First-principles data

crystal; symmetry; theory; remark; ΔE_f [eV atom⁻¹]
Ba2LaO6Ru; C2/m; PBEsol; -; -2.5
PbSrHf2O6; P-6m2; BLYP; doubtful: it includes the strain energy of another functional's geometry; -2.7
InO6Pb2V; Pmm2; LDA; -; -1.9
Mg4GeSiO8; F-43m; LDA; doubtful: it includes the strain energy of another functional's geometry; -2.9